DFT results

Compound & Space group & System & Method & Remark & Result \\
\hline
CaLaNi$_4$Ge$_2$ & P$\bar{6}$m2 & - & PBEsol & - & density of states within about 0.2 eV of the Fermi level 0.626 states/eV per atom; shear modulus (Hill average) 40.45 GPa; Young's modulus (Hill average) 105.6 GPa; elastic constant C11 207.6 GPa; elastic constant C12 79.97 GPa; elastic constant C13 40.94 GPa \\
YRh$_4$NiGa$_2$ & P4/mmm & neutral Rh$_{Ni}$ defect, cell size N$_{atoms}$ = 32 & PBEsol+DMFT & - & largest lasting moment of a d shell in the paramagnet 0.629 μB; largest instantaneous moment of a d shell 1.280 μB \\
InAlS2 & C2/m & (110) surface, 15.2 Å film & r2SCAN & - & electron affinity 4.50 eV \\
BaSrPdAg & F-43m & - & MS1 & - & density of states within about 0.2 eV of the Fermi level 0.565 states/eV per atom; mean Fermi velocity 5.506 10⁵ m/s \\
LaPd$_4$In$_2$ & I4/mmm & - & r2SCAN & - & lattice constant a 6.849 Å; lattice constant c 5.750 Å; density 9.779 g/cm³; mean distance to the nearest neighbour 2.805 Å; shortest distance between two atoms 2.759 Å \\
Rb$_3$CoH$_6$ & Fm$\bar{3}$m & - & HISS+SOC & - & calculated band gap 5.35 eV \\
Zr$_3$Ru$_2$Si$_4$ & C2/m & - & PBEsol & - & elastic Debye temperature 480.2 K \\
CoSe$_2$ (cobalt diselenide) & Fd$\bar{3}$m & (001) face, thickness t = 7.2 Å & r2SCAN & - & density of states within about 0.2 eV of the Fermi level 0.768 states/eV per atom \\
ScNbRuRh & F$\bar{4}$3m & - & SevenNet-0 (machine-learned potential) & without LO-TO splitting & highest zone-center phonon frequency 155 cm⁻¹ \\
HfW$_2$RuO$_8$ & Cmm2 & - & HSE06 & doubtful: the average over energy may be far from the value at the Fermi level itself, and can even change the other way & density of states within about 0.4 eV of the Fermi level 0.095 states/eV per atom \\
ZrTiPt$_2$Si$_2$ & R3m & neutral Va$_{Pt}$ defect (next to 4 Si, 1 Ti and 3 Zr), cell size N$_{atoms}$ = 24 & rSCAN & - & calculated widest gap near the Fermi level 0.763 eV; calculated gap between filled and empty levels 0.763 eV \\
TaPt$_3$Ni & C2/c & - & EAM (force field) & - & shear modulus (Hill average) 52.88 GPa; Young's modulus (Hill average) 147.0 GPa; Poisson's ratio (Hill average) 0.390; longitudinal speed of sound in a polycrystal 3.953 km/s; transverse speed of sound in a polycrystal 1.681 km/s; elastic Debye temperature 231.3 K \\
ScHfIrCo & F$\bar{4}$3m & neutral Ir$_{Hf}$ defect, cell size N$_{atoms}$ = 32 & PBEsol & - & density of states within about 0.4 eV of the Fermi level 0.616 states/eV per atom; spin polarisation near the Fermi level -0.52 %; net spin moment of the cell 6.697 μB; largest spin moment on one atom 0.961 μB \\
GaGeO$_3$ & P$\bar{3}$1m & - & r2SCAN & - & volume 12.5 Å³ per atom \\
(001) BaCuSe$_2$ surface & P4/nmm & thickness t = 9.4 Å & HSE06 & - & density of states within about 0.2 eV of the Fermi level 0.263 states/eV per atom \\
TiGeTe$_4$ & - & neutral Va$_{Ti}$ defect in a sheet, cell size N$_{atoms}$ = 36 & r2SCAN & - & height between the outermost atoms 7.177 Å; mean outward shift of the defect site's first shell of neighbours 0.041 Å; largest shift of a host atom 0.416 Å \\
Ga$_3$Al$_3$PAs$_5$ & P1 & Si$_{As}$ defect (site 2 of 5), substitution level 1/10 & AM05 & - & calculated widest gap near the Fermi level 0.882 eV; calculated gap between filled and empty levels 0.000 eV \\
Pt$_5$SnSb & P4/mmm & Pb$_{Sb}$ defect, substitution level 1/4 & TPSS & doubtful: it includes the strain energy of another functional's geometry & substitution energy 0.97 eV \\
CdSn$_7$O$_8$ & Pmm2 & neutral Va$_{Sn}$ defect (site 3 of 4), cell size N$_{atoms}$ = 32 & r2SCAN+rVV10 & - & mean outward shift of the defect site's first shell of neighbours 0.238 Å; largest shift of a host atom 0.354 Å \\
ScFe3 & R-3m & - & r2SCAN+rVV10 & - & formation energy -0.09 eV per atom \\
Tl2WCl4Br2 & C2/m & neutral Tl vacancy, 36-atom cell, from the pure elements & r2SCAN+SOC & doubtful: it includes the strain energy of another functional's geometry & formation energy 0.72 eV \\
YBi$_2$ScO$_6$ & P1 & - & r2SCAN & doubtful & mean electron effective mass 1.12 electron masses \\
MnCoGe & P63/mmc & (10-10) surface, 10.4 Å film & r2SCAN & - & net magnetic moment 1.53 μB per atom \\
keithconnite (Pd$_{20}$Te$_7$) & - & B$_{Te}$ defect (12-fold site), substitution level 1/7 & mBEEF & - & density of states within about 0.4 eV of the Fermi level 0.459 states/eV per atom \\
(10$\bar{1}$0) Y$_3$CuGa$_2$Al$_3$ surface & P$\bar{6}$2m & thickness t = 12.0 Å & r2SCAN+rVV10 & - & surface energy 1.53 J/m² \\
(001) SrAg$_2$AlSe$_4$ surface & I222 & thickness t = 11.7 Å & PBEsol & - & surface energy 0.37 J/m² \\
TaVP$_2$O$_{10}$ & P4mm & - & PBEsol & - & formation energy -2.48 eV per atom \\
ZrVF$_6$ & I4/mmm & neutral Va$_{V}$ defect, cell size N$_{atoms}$ = 32 & r2SCAN & - & mean outward shift of the defect site's first shell of neighbours 0.099 Å; largest shift of a host atom 0.113 Å \\
(110) Ti$_6$C$_3$N$_2$ surface & C2/m & thickness t = 8.7 Å & SG4 & - & work function 2.71 eV \\
HgZnO2 & I-42d & (110) surface, 5.3 Å film & HSE06 & - & calculated smallest direct gap 2.907 eV \\
RuSn$_4$ & Ccce & - & r2SCAN+rVV10 & doubtful & density of states within about 0.2 eV of the Fermi level 0.469 states/eV per atom \\
MgScAu$_2$ & Fm$\bar{3}$m & neutral Mg$_{Au}$ defect, pure-element reservoirs, 64-atom supercell & r2SCAN & doubtful & formation energy 1.21 eV \\